Simulation summary

formula, system, functional, remark, surface coverage θ from the molecules' van der Waals radii, largest pinhole diameter [angstrom], mean z_top of the molecules above the surface [angstrom]
a-SiO2 (4.1 OH/nm²), "inhibitor layer of butyl(dimethylamino)dimethylsilane (bound by SiMe2(nBu)(NMe2) + H* → SiC6H15* + C2H7N), 1.45 nm² supercell, coverage of 0.7 molecules/nm²", r2SCAN+rVV10, one patch of a glass that a learned potential made; the slab has a lower form, 0.31, 8.2, 3.3
clean Pt(111), "inhibitor layer of trimethoxy(propyl)silane (bound by Si(nPr)(OMe)3 → SiC6H15O3* + ½ H2), 1.67 nm² supercell, coverage of 0.6 molecules/nm²", r2SCAN+rVV10, -, 0.31, 7.9, 6.3